DFT results

compound; space group; case; theory; remark; calculated band gap [eV]; experiment
intermetallic Co2Ni3Cu2; Cm; -; PBEsol+DMFT; -; 0.0; -
rubidium iridium oxide (Rb4IrO4); I4/m; (1 0 0) surface plane, 12.2 Å film; HSE; not the ground state; 1.1; -
intermetallic Sr4Mg3Ag; P4/mmm; (1 1 0) surface plane, 8.6 Å film; r²SCAN; -; 0.0; -
intermetallic Zr3Ni; Cmcm; (1 0 0) surface plane, 8.0 Å film; HSE; -; 0.0; -
HgZn4S2Te3; Cm; (0 1 0) surface plane, 6.2 Å film; HSE; -; 2.5; -
LuCo2Ge2; I4/mmm; (100) surface, 5.8 Å film; r2SCAN+rVV10; -; 0.0; -
magnesium platinum oxide (MgPtO3); R3c; (11-20) surface plane, 10.3 Å film; GGA-PBEsol; doubtful: the gap is so narrow that the bands may be crossed or inverted; 0.1; -
intermetallic MnIr3; Pm-3m; (1 1 1) surface plane, 4.4 Å film; BEEF-vdW; -; 0.0; -
lead tin sulfide (PbSnS2); C2/m; (0 1 0) surface plane, 16.4 Å film; HISS+SOC; doubtful: the cells may differ in a second way, such as a distortion that only some of them made, so their differences needn't come from the stated change; 1.1; bulk PbSnS2 (Pnma): optical gap 1.05 eV
magnesium mercury sulfide (MgHgS2); -; (010) thin film, about 9 Å thick (on the ordered crystal's own axes); vdW-DF3-opt1; -; 1.4; -
titanium zinc arsenide (Ti6ZnAs2); P-62m; (10-10) surface plane, 17.8 Å film; HSE; -; 0.0; -
HfTa2Nb2; R-3m; (11-20) surface, 11.7 Å film; HSE; -; 0.0; -
intermetallic Ti2WCu4Al; P21/m; (0 1 0) surface plane, 8.4 Å film; HSE; -; 0.0; -
As3Se4; R-3m; sheet, 1 layer; rev-vdW-DF2; -; 0.0; -
beryllium zinc telluride (BeZnTe2); Pmn21; -; DD-RSH-CAM; -; 2.8; -
Mo4W5Ir3Pt3Al9; P1; -; HSE; -; 0.0; -
zinc aluminum manganese sulfide (Zn2Al3MnS8); R-3m; -; HSE; -; 0.0; -
hafnium gold nitride (Hf3AuN); Pm-3m; -; optB86b-vdW; -; 0.0; -
intermetallic MoCr4; I4/m; (1 0 0) surface plane, 9.7 Å film; MS0; -; 0.0; -
ytterbium gold silicide (YbAu2Si2); I4/mmm; -; PBEsol+D3(BJ); 4f levels left out; 0.0; -
intermetallic Fe3Co2Ni; P4mm; -; HSE; -; 0.0; -
intermetallic MnAu8Cu2; C2/m; -; vdW-DF2; -; 0.0; -
Si2GeSn; Ama2; -; HSE; -; 0.0; -
intermetallic AuSn2; C2/c; -; HISS; -; 0.0; AuSn2 (Pbca): band gap 0 eV (a metal, no gap)
intermetallic Ti6CoRu7Al2; C2; -; HISS; -; 0.0; -
chromium palladium arsenide (CrPdAs); Pnma; (0 0 1) surface plane, 7.5 Å film; HSE; -; 0.0; -
intermetallic Pt5In; Cmmm; -; HSE; -; 0.0; -
D019 MoCo3; -; (0001) surface plane, 6.0 Å film; WC; -; 0.0; -
ZrPtIn; F-43m; (110) surface, 4.5 Å film; GGA-PBEsol; -; 0.0; -
AgCu2; -; (11-20) film, about 8 Å thick ({211} on the underlying cubic axes); HSE; -; 0.0; -
intermetallic Ni3AgCu4; Pmm2; -; HSE; -; 0.0; -
Sc4CNO2; I4/mmm; (1 0 0) surface plane, 4.5 Å film; MS1; -; 0.0; -